Formula & Symmetry & Functional & Result \\
\hline
LaNRh & P4$_{2}$/mmc, tetragonal & r2SCAN & mean Bader charge (La) 1.71 e; mean Bader charge (Rh) -0.31 e; mean Bader charge (N) -1.40 e \\
α-eucryptite (LiAlSiO4) & R3 & r2SCAN & mean Bader charge (Li) 0.90 e; mean Bader charge (Al) 2.58 e; mean Bader charge (Si) 3.33 e; mean Bader charge (O) -1.70 e \\
diphosphorus pentoxide & Fdd2, orthorhombic & r2SCAN & mean Bader charge (P) 3.86 e; mean Bader charge (O) -1.55 e \\
Ga$_{6}$Ti$_{5}$ & Immm, orthorhombic & r2SCAN & mean Bader charge (Ti) 0.97 e; mean Bader charge (Ga) -0.81 e \\
AgGa$_{4}$Te$_{7}$ & Pmn2$_{1}$, orthorhombic & r2SCAN+rVV10 & mean Bader charge (Ag) 0.13 e; mean Bader charge (Ga) 0.67 e; mean Bader charge (Te) -0.40 e \\
Au$_{4}$GaMgZn$_{2}$ & R$\bar{3}$m, rhombohedral & r2SCAN & mean Bader charge (Mg) 1.64 e; mean Bader charge (Au) -0.85 e; mean Bader charge (Zn) 0.55 e; mean Bader charge (Ga) 0.67 e \\
Mn$_{5}$O$_{24}$P$_{6}$Sn & P1, triclinic & r2SCAN+U & mean Bader charge (Mn) 1.88 e; mean Bader charge (Sn) 2.75 e; mean Bader charge (P) 3.90 e; mean Bader charge (O) -1.48 e \\
Zr12Al3Sb & Pmmm & r2SCAN & mean Bader charge (Zr) 0.49 e; mean Bader charge (Al) -1.39 e; mean Bader charge (Sb) -1.71 e \\